Simulation summary

Formula	Symmetry	Theory	Lowest optical phonon at the zone centre (negative if imaginary) [cm⁻¹]
Al6 Cu1 Ni3	P3m1	SevenNet-0 (machine-learned potential)	73.47
Ga3 O2 Y6	I4/mmm	SevenNet-l3i5 (machine-learned potential)	43.59